Simulation summary

Q: What does r2SCAN give for Hf2MnAu in P4/mmm?
A: The volume is 18.5 Å³ per atom.

Task: estimate the r2SCAN result for Ba3Pb2TeO9 in P-1.
Answer: volume 16.1 Å³ per atom